According to transition-state theory with Eckart tunneling on PBE0-D3(BJ)//ωB97X-D3(BJ), the gas-phase protolysis TiCpCl3 + HCl → TiCl4 + CpH (remark: the same calculation in ωB97M-V missed its lab check on rates) has a base-10 logarithm of the limiting high-pressure rate constant k_∞ in cm³ molecule⁻¹ s⁻¹ at 100 °C of -32.3, a base-10 logarithm of the limiting high-pressure rate constant k_∞ in cm³ molecule⁻¹ s⁻¹ at 200 °C of -28.4, a base-10 logarithm of the limiting high-pressure rate constant k_∞ in cm³ molecule⁻¹ s⁻¹ at 300 °C of -25.9 and a base-10 logarithm of the limiting high-pressure rate constant k_∞ in cm³ molecule⁻¹ s⁻¹ at 400 °C of -24.0.

At the transition-state theory with Eckart tunneling on PBE0-D3(BJ)//ωB97X-D3(BJ) level, SiH(CH₃)₃ + NH₂ → SiH(CH₂)(CH₃)₂ + NH₃ (abstraction, gas phase) shows a base-10 logarithm of the limiting high-pressure rate constant k_∞ in cm³ molecule⁻¹ s⁻¹ at 100 °C of -14.8, a base-10 logarithm of the limiting high-pressure rate constant k_∞ in cm³ molecule⁻¹ s⁻¹ at 200 °C of -14.5, a base-10 logarithm of the limiting high-pressure rate constant k_∞ in cm³ molecule⁻¹ s⁻¹ at 300 °C of -14.2 and a base-10 logarithm of the limiting high-pressure rate constant k_∞ in cm³ molecule⁻¹ s⁻¹ at 400 °C of -14.0.

At the transition-state theory with Eckart tunneling on PW6B95-D3(BJ)//ωB97X-D3(BJ) (ωB97X-V for some structures) level, the gas-phase reaction RuF₅ + H₂O₂ → Ru(OOH)F₄ + HF (remark: the same calculation in ωB97M-V missed its lab check on rates; overstated, as the saddle lies below the reactants) shows a base-10 logarithm of the limiting high-pressure rate constant k_∞ in cm³ molecule⁻¹ s⁻¹ at 100 °C of -10.6, a base-10 logarithm of the limiting high-pressure rate constant k_∞ in cm³ molecule⁻¹ s⁻¹ at 200 °C of -11.1, a base-10 logarithm of the limiting high-pressure rate constant k_∞ in cm³ molecule⁻¹ s⁻¹ at 300 °C of -11.5 and a base-10 logarithm of the limiting high-pressure rate constant k_∞ in cm³ molecule⁻¹ s⁻¹ at 400 °C of -11.7.

According to transition-state theory with Eckart tunneling on PBE0-D3(BJ)//ωB97X-D3(BJ), the gas-phase protolysis Si(CH3)4 + CH3C(O)OH → Si(CH3)3(OC(CH3)(O)) + CH4 (remark: the same calculation in ωB97M-V missed its lab check on rates) has a base-10 logarithm of the limiting high-pressure rate constant k_∞ in cm³ molecule⁻¹ s⁻¹ at 100 °C of -37.1, a base-10 logarithm of the limiting high-pressure rate constant k_∞ in cm³ molecule⁻¹ s⁻¹ at 200 °C of -32.5, a base-10 logarithm of the limiting high-pressure rate constant k_∞ in cm³ molecule⁻¹ s⁻¹ at 300 °C of -29.4 and a base-10 logarithm of the limiting high-pressure rate constant k_∞ in cm³ molecule⁻¹ s⁻¹ at 400 °C of -27.2.

At the transition-state theory with Eckart tunneling on r2SCAN-D4//ωB97X-D3(BJ) level, the gas-phase ligand exchange Ru(dmpd)2 + AlCl3 → Ru(dmpd)Cl + Al(dmpd)Cl2 (dmpd: 2,4-dimethylpentadienyl) (remark: not checked against measurements; in ωB97M-V at 300 °C it's limited by the products' separation, so only an upper bound; overstated, as the saddle lies below the reactants) shows a base-10 logarithm of the limiting high-pressure rate constant k_∞ in cm³ molecule⁻¹ s⁻¹ at 100 °C of -24.0, a base-10 logarithm of the limiting high-pressure rate constant k_∞ in cm³ molecule⁻¹ s⁻¹ at 200 °C of -20.5, a base-10 logarithm of the limiting high-pressure rate constant k_∞ in cm³ molecule⁻¹ s⁻¹ at 300 °C of -18.2 and a base-10 logarithm of the limiting high-pressure rate constant k_∞ in cm³ molecule⁻¹ s⁻¹ at 400 °C of -16.6.

According to transition-state theory with Eckart tunneling on r2SCAN-D4//ωB97X-D3(BJ), the protonolysis reaction HfI₄ + (CH₃)₂NNH₂ → Hf(CH₃N(CH₃)NH)I3 + HI in the gas phase (remark: the same calculation in ωB97M-V missed its lab check on rates) has a base-10 logarithm of the limiting high-pressure rate constant k_∞ in cm³ molecule⁻¹ s⁻¹ at 100 °C of -15.8, a base-10 logarithm of the limiting high-pressure rate constant k_∞ in cm³ molecule⁻¹ s⁻¹ at 200 °C of -15.7, a base-10 logarithm of the limiting high-pressure rate constant k_∞ in cm³ molecule⁻¹ s⁻¹ at 300 °C of -15.6 and a base-10 logarithm of the limiting high-pressure rate constant k_∞ in cm³ molecule⁻¹ s⁻¹ at 400 °C of -15.5.

According to transition-state theory with Eckart tunneling on PBE0-D3(BJ)//ωB97X-D3(BJ), the gas-phase reaction Rh(CH₂CHCH₂)₃ + PH₃ → Rh(CH₂CHCH₂)₂(PH₂) + CH₃CHCH₂ (remark: the same calculation in ωB97M-V missed its lab check on rates) has a base-10 logarithm of the limiting high-pressure rate constant k_∞ in cm³ molecule⁻¹ s⁻¹ at 100 °C of -16.4, a base-10 logarithm of the limiting high-pressure rate constant k_∞ in cm³ molecule⁻¹ s⁻¹ at 200 °C of -16.0, a base-10 logarithm of the limiting high-pressure rate constant k_∞ in cm³ molecule⁻¹ s⁻¹ at 300 °C of -15.6 and a base-10 logarithm of the limiting high-pressure rate constant k_∞ in cm³ molecule⁻¹ s⁻¹ at 400 °C of -15.4.

At the transition-state theory with Eckart tunneling on ωB97M-V//ωB97X-D3(BJ) level, the gas-phase abstraction Ti(N(CH3)2)2Cl2 + H → Ti(N(CH3)2)2Cl + HCl (remark: not checked against measurements; a lower saddle may exist) shows a base-10 logarithm of the limiting high-pressure rate constant k_∞ in cm³ molecule⁻¹ s⁻¹ at 100 °C of -16.8, a base-10 logarithm of the limiting high-pressure rate constant k_∞ in cm³ molecule⁻¹ s⁻¹ at 200 °C of -15.9, a base-10 logarithm of the limiting high-pressure rate constant k_∞ in cm³ molecule⁻¹ s⁻¹ at 300 °C of -15.1 and a base-10 logarithm of the limiting high-pressure rate constant k_∞ in cm³ molecule⁻¹ s⁻¹ at 400 °C of -14.5.